Calculated properties

orthorhombic SrNb2O6 (Pmma) was studied in DFT (PBEsol), where its onset energy of strong light absorption (abs. coeff. 10/μm) equals 3.151 eV, its reflectivity at 589 nm equals 20.43 %, its refractive index at a wavelength of 589 nm equals 2.650, its absorption index k at 589 nm equals 0.000, its refractive index at a wavelength of 193 nm equals 1.543 and its absorption index k at 193 nm equals 0.991.
tetragonal SbOI (P4/nmm) was studied in DFT (LDA), where its onset energy of strong light absorption (abs. coeff. 10/μm) equals 2.233 eV, its reflectivity at 589 nm equals 36.13 %, its refractive index at a wavelength of 589 nm equals 4.002, its absorption index k at 589 nm equals 0.211, its refractive index at a wavelength of 193 nm equals 1.069 and its absorption index k at 193 nm equals 1.567.
Within revPBE0, Ir4Bi4TeS3 (R3) is found to have an onset energy of strong light absorption (abs. coeff. 10/μm) of 2.358 eV, a reflectivity at 589 nm of 42.90 %, a refractive index at a wavelength of 589 nm of 4.796, an absorption index k at 589 nm of 0.022, a refractive index at a wavelength of 193 nm of 1.988 and an absorption index k at 193 nm of 2.813.
Within GW (G0W0 from PBEsol), octahydridosilsesquioxane (Si2O3H2) (R-3) is found to have an onset energy of strong light absorption (abs. coeff. 10/μm) of 9.953 eV, a reflectivity at 589 nm of 4.034 %, a refractive index at a wavelength of 589 nm of 1.503, an absorption index k at 589 nm of 0.000, a refractive index at a wavelength of 193 nm of 1.602 and an absorption index k at 193 nm of 0.000.
orthorhombic CuAsN2 (Fdd2) (I-4 ordered phase) was studied in Hartree-Fock, where its onset energy of strong light absorption (abs. coeff. 10/μm) equals 10.13 eV, its reflectivity at 589 nm equals 10.55 %, its refractive index at a wavelength of 589 nm equals 1.962, its absorption index k at 589 nm equals 0.000, its refractive index at a wavelength of 193 nm equals 2.093 and its absorption index k at 193 nm equals 0.000.
SrSiF6 (R-3) was studied in DFT (PBEsol), where its onset energy of strong light absorption (abs. coeff. 10/μm) equals 8.604 eV, its reflectivity at 589 nm equals 2.936 %, its refractive index at a wavelength of 589 nm equals 1.413, its absorption index k at 589 nm equals 0.000, its refractive index at a wavelength of 193 nm equals 1.499 and its absorption index k at 193 nm equals 0.000.
Within GW (G0W0 from r²SCAN), Bi2SiN2O2 (P-3m1) (on the lattice of Bi2CN2O2) is found to have an onset energy of strong light absorption (abs. coeff. 10/μm) of 2.018 eV, a reflectivity at 589 nm of 28.61 %, a refractive index at a wavelength of 589 nm of 3.193, an absorption index k at 589 nm of 0.554, a refractive index at a wavelength of 193 nm of 2.560 and an absorption index k at 193 nm of 1.582.
Within hybrid DFT (HSE06), trigonal Li2AgF3 (P-3m1) (at 1.5 GPa) is found to have an onset energy of strong light absorption (abs. coeff. 10/μm) of 5.651 eV, a reflectivity at 589 nm of 4.900 %, a refractive index at a wavelength of 589 nm of 1.569, an absorption index k at 589 nm of 0.000, a refractive index at a wavelength of 193 nm of 1.769 and an absorption index k at 193 nm of 0.420.
Within DFT (PBEsol), Ruddlesden-Popper Ba2ZrO4 (I4/mmm) is found to have an onset energy of strong light absorption (abs. coeff. 10/μm) of 4.187 eV, a reflectivity at 589 nm of 14.99 %, a refractive index at a wavelength of 589 nm of 2.264, an absorption index k at 589 nm of 0.000, a refractive index at a wavelength of 193 nm of 2.157 and an absorption index k at 193 nm of 1.131.
Within DFT (r2SCAN), BiSbO4 (Cmmm) is found to have an onset energy of strong light absorption (abs. coeff. 10/μm) of 2.553 eV, a reflectivity at 589 nm of 20.69 % and a refractive index at a wavelength of 589 nm of 2.669.
Within r²SCAN0, monoclinic PbTiGeO5 (C2/c) is found to have an onset energy of strong light absorption (abs. coeff. 10/μm) of 4.744 eV, a reflectivity at 589 nm of 13.28 %, a refractive index at a wavelength of 589 nm of 2.147, an absorption index k at 589 nm of 0.000, a refractive index at a wavelength of 193 nm of 2.569 and an absorption index k at 193 nm of 1.022.
rhombohedral Sr2BaAsPO8 (R3m) was studied in DFT (r2SCAN), where its onset energy of strong light absorption (abs. coeff. 10/μm) equals 6.343 eV, its reflectivity at 589 nm equals 8.347 %, its refractive index at a wavelength of 589 nm equals 1.813, its absorption index k at 589 nm equals 0.000, its refractive index at a wavelength of 193 nm equals 2.275 and its absorption index k at 193 nm equals 0.173.
Rb2NaCoH6 (P-3m1) (+2.4% shear strain between [0001] and [1-100]) was studied in DFT (PBEsol), where its onset energy of strong light absorption (abs. coeff. 10/μm) equals 3.802 eV, its reflectivity at 589 nm equals 11.01 %, its refractive index at a wavelength of 589 nm equals 1.991, its absorption index k at 589 nm equals 0.052, its refractive index at a wavelength of 193 nm equals 1.326 and its absorption index k at 193 nm equals 0.631.
Within GW (G0W0 from PBE), rhombohedral La2AlInO6 (R-3) is found to have an onset energy of strong light absorption (abs. coeff. 10/μm) of 6.318 eV, a reflectivity at 589 nm of 11.53 %, a refractive index at a wavelength of 589 nm of 2.029, an absorption index k at 589 nm of 0.000, a refractive index at a wavelength of 193 nm of 3.001 and an absorption index k at 193 nm of 0.305.
Ba2GeS3 (C2/c) (on the lattice of Sr2GeS3) was studied in SOGGA, where its onset energy of strong light absorption (abs. coeff. 10/μm) equals 2.260 eV, its reflectivity at 589 nm equals 31.83 %, its refractive index at a wavelength of 589 nm equals 3.582, its absorption index k at 589 nm equals 0.153, its refractive index at a wavelength of 193 nm equals 1.940 and its absorption index k at 193 nm equals 1.536.
triclinic CaPb2O5 (P-1) was studied in DFT (r2SCAN), where its onset energy of strong light absorption (abs. coeff. 10/μm) equals 2.097 eV, its reflectivity at 589 nm equals 19.94 %, its refractive index at a wavelength of 589 nm equals 2.509, its absorption index k at 589 nm equals 0.473, its refractive index at a wavelength of 193 nm equals 1.802 and its absorption index k at 193 nm equals 0.678.
AgInTe2 (Pna21) was studied in evGW0@r²SCAN, where its onset energy of strong light absorption (abs. coeff. 10/μm) equals 1.983 eV, its reflectivity at 589 nm equals 32.71 %, its refractive index at a wavelength of 589 nm equals 3.525, its absorption index k at 589 nm equals 0.692, its refractive index at a wavelength of 193 nm equals 1.407 and its absorption index k at 193 nm equals 2.156. Experimentally, AgInTe2 (chalcopyrite, I-42d) has a refractive index of 3.4.
Within DSH, MgAl2O4 spinel (Fd-3m) (+1.5% uniaxial strain along [111], other dimensions held) (remark: doubtful: the k-mesh, or the interpolation on it, may be too coarse) is found to have an onset energy of strong light absorption (abs. coeff. 10/μm) of 8.996 eV.
Within DFT (r2SCAN), rhombohedral Cd4ZnO5 (R3m) (at 4 GPa) is found to have an onset energy of strong light absorption (abs. coeff. 10/μm) of 1.861 eV, a reflectivity at 589 nm of 13.63 %, a refractive index at a wavelength of 589 nm of 1.998, an absorption index k at 589 nm of 0.515, a refractive index at a wavelength of 193 nm of 1.834 and an absorption index k at 193 nm of 0.564.
Within SCAN, alpha-AgAlO2 (uniaxially strained by +1.5% along [11-20]) is found to have an onset energy of strong light absorption (abs. coeff. 10/μm) of 3.283 eV, a reflectivity at 589 nm of 18.17 %, a refractive index at a wavelength of 589 nm of 2.486, an absorption index k at 589 nm of 0.000, a refractive index at a wavelength of 193 nm of 0.899 and an absorption index k at 193 nm of 1.106.
Within DFT (PBEsol), tetragonal Li2BaSiO4 (I-42m) (biaxially strained by +1% in the (100) plane) is found to have an onset energy of strong light absorption (abs. coeff. 10/μm) of 5.926 eV, a reflectivity at 589 nm of 9.027 %, a refractive index at a wavelength of 589 nm of 1.859, an absorption index k at 589 nm of 0.000, a refractive index at a wavelength of 193 nm of 2.433 and an absorption index k at 193 nm of 0.273.
Within DFT (r2SCAN), rhombohedral Na2LiAg3C6 (R32) (remark: doubtful: two programs disagree under PBEsol) is found to have an onset energy of strong light absorption (abs. coeff. 10/μm) of 3.102 eV, a reflectivity at 589 nm of 13.21 %, a refractive index at a wavelength of 589 nm of 2.142 and an absorption index k at 589 nm of 0.000.
rhombohedral Ba2BiTaO6 (R-3) (at 6 GPa) was studied in vdW-DF-cx, where its onset energy of strong light absorption (abs. coeff. 10/μm) equals 3.161 eV, its reflectivity at 589 nm equals 19.54 %, its refractive index at a wavelength of 589 nm equals 2.584, its absorption index k at 589 nm equals 0.000, its refractive index at a wavelength of 193 nm equals 1.890 and its absorption index k at 193 nm equals 1.385.
Within hybrid DFT (HSE06), tetragonal CaWO4 ([110]–[001] shear strain: +6.75%) is found to have an onset energy of strong light absorption (abs. coeff. 10/μm) of 5.971 eV, a reflectivity at 589 nm of 11.31 %, a refractive index at a wavelength of 589 nm of 2.013, an absorption index k at 589 nm of 0.000, a refractive index at a wavelength of 193 nm of 2.919 and an absorption index k at 193 nm of 1.056. As measured, unstrained CaWO4 (scheelite, I41/a) has a refractive index of 1.92 (at 589 nm, mean index).